Calculated properties

We ran r2SCAN+D3(BJ) on InGa₄N₂As₃ [R3m] (at 6 GPa) and found that its cell volume per atom is 17.6 Å^3/atom.
We ran LDA on Zr₂SiGeO₈ [I4̄m2] and found that its cell volume per atom is 11.1 Å^3/atom.
When BaPt₃Ga₄ [P4/mmm] is calculated with HSE06, the formation enthalpy is -0.80 eV atom⁻¹.
We ran TASK on Cd6S5Se [R3m] and found that its calculated band gap E_g is 2.25 eV.
When Ti2RuZn [P4/mmm] (-1% uniaxial strain along [001]) is calculated with HSE06, the cell volume per atom is 14.7 Å^3/atom.
When SnPb₂CGe₂ [I4̄m2] (+1.8% shear strain between [001] and [110]) is calculated with MACE-MPA-0 (machine-learned potential) (remark: without LO-TO splitting), the highest Γ-point phonon frequency is 348 cm-1.
When ordered Mg₀.₃₇₅Cd₀.₆₂₅S [R3m] is calculated with vdW-DF-cx, the formation enthalpy is -1.03 eV atom⁻¹.
When ordered Li₃Sb₀.₅As₀.₅ [P3̄m1] (2 + 2 superlattice) is calculated with PBEsol, the static k value is 12.7.